Simulation summary

compound & space group & case & functional & remark & result & measured \\
\hline
rhombohedral Mg$_{2}$TiGeSe$_{6}$ & #146 & - & MACE-MPA-0 (machine-learned potential) & - & V/N 23.3 Å³ per atom & - \\
trigonal Li$_{13}$Sn$_{5}$ & #164 & - & PBE & - & N(E) within ~0.4 eV of E$_{F}$ 0.183 states/eV per atom & - \\
monoclinic Sr$_{2}$InSbN$_{4}$ & #12 & - & PBE & - & a 11.78 angstrom; lattice parameter b 3.458 angstrom; c-axis lattice parameter 5.964 angstrom; calculated density 6.508 g cm⁻³; mean NN distance 2.341 angstrom; cell angle beta (conventional cell) 100.7 deg & - \\
hexagonal Zn$_{2}$PF & #187 & - & LDA & doubtful & N(E) within ~0.2 eV of E$_{F}$ 0.087 states/eV per atom & - \\
trigonal GeBi$_{3}$SbSe$_{7}$ & #156 & - & rVV10 & - & V/N 28.5 Å³ per atom & - \\
ScGa2PO7 & Cm & -0.75% uniaxial strain along [010] & LDA & - & longest P–neighbour distance in the first coordination sphere 1.560 angstrom; average transverse strain 0.186 % & - \\
WSSe & R3m & - & PBE+D3(BJ) & - & conduction-band effective mass 0.52 mₑ & - \\
hexagonal GeMoSi & #189 & pressurized to 3 GPa & PET-MAD-S 1.6 (machine-learned potential) & - & V/N 14.7 Å³ per atom & - \\
BiSbSe3 & - & sheet, +2.4% biaxial strain in its plane & LDA & - & computed min. direct gap 0.985 eV & - \\
Hf3Zr3Ti2O16 & C2 & -0.5% biaxial strain in the (010) plane & PBEsol & - & computed energy band gap 3.29 eV & - \\
GeSi3O8 & R3m & - & MACE-MPA-0 (machine-learned potential) & - & V/N 18.2 Å³ per atom & - \\
tetragonal RbLaHf$_{2}$O$_{6}$ & #123 & - & MACE-MPA-0 (machine-learned potential) & - & stiffness matrix element C44 83.53 GPa & - \\
NbSiC2 & P3m1 & +2.4% biaxial strain in the (11-20) plane, other dimensions held & PBE & - & N(E) within ~0.2 eV of E$_{F}$ 0.264 states/eV per atom; strain energy 20.23 meV atom⁻¹; mean in-plane normal stress in the tension-positive convention 10.41 GPa & - \\
Ta4Co6RuCu & Cm & - & vdW-DF & - & total magnetic moment per atom 0.16 μ_B/atom & - \\
GeZr2O6 & C2 & - & PBEsol0 & - & computed energy band gap 6.82 eV & - \\
rhombohedral aluminum selenide & #146 & (0001) plane strained biaxially by +0.75% & WC & - & computed energy band gap 0.85 eV & unstrained Al2Se3 (wurtzite, P63mc): band gap 3.1 eV (298 K) \\